Simulation summary

compound, symmetry, case, method, remark, result, experiment
pyrochlore Pt2Y2O7, -, -, HSE06, -, calculated minimum direct energy gap 3.65 eV; mass per unit volume 8.66 g/cm3; energy relative to competing phases -136 meV per atom, -
Fe2Sr3O7, I4/mmm, -, r²SCAN, -, E_form -2.4 eV per atom, -
MnBaAsF, P4/nmm, -, "HSE06 with independent particles, at long wavelengths", -, HSE06 independent-particle birefringence in the long-wavelength limit 0.214; long-wavelength refractive index (HSE06-IPA) 2.49, -
K3ScB2O6, P-3m1, -, r2SCAN0, -, ε∞ 2.58; lowest zone-centre optical mode frequency 107 cm⁻¹; maximum phonon frequency ω_max at Γ (with NAC) 1384 cm⁻¹, -
cubic ZrO2, -, -, r2SCAN+rVV10, -, calculated band gap 3.9 eV, "band gap 5.8 eV (cubic fluorite, indirect)"
Ca2PF, Pmmn, -, HSE06, -, calculated minimum direct energy gap 1.90 eV, -
C15 Mg2La, Fd-3m, (100)-oriented surface, r²SCAN, -, E_vac − EF 3.2 eV, -
Bi4Pr5Te, I4/m, -, r²SCAN, -, variation of reflectance R with polarisation at 633 nm 0 points, -
AgZn3GaS5, C2221, -, HSE06, -, calculated band gap 2.7 eV, -
VIn3O6, R-3, -, r2SCAN+DMFT at 600 K with no U on the anions, "as a metal, which may be false", "DMFT optical conductivity integrated up to 0.5 eV, normalized to the band-structure value 8 %; DMFT luminous transmittance of a 10 nm thick metallic film 88 %; fraction of incident solar energy absorbed by the flat metal surface in DMFT 84 %; α_DMFT(λ = 633 nm) 3.0 per μm; DMFT-calculated reflectivity R at λ = 633 nm 16 %; calculated paramagnetic bandgap Eg in the dynamical mean-field theory optics calculation 0.0 eV", -
Al3BN4, Cm, -, r²SCAN, -, ε∞ 4.46; lowest zone-centre optical mode frequency -141 cm⁻¹; maximum phonon frequency ω_max at Γ (with NAC) 1022 cm⁻¹, -
Ga2Sr3O6, R-3, -, r2SCANh, -, total magnetic moment per atom 0.0 Bohr magnetons per atom, -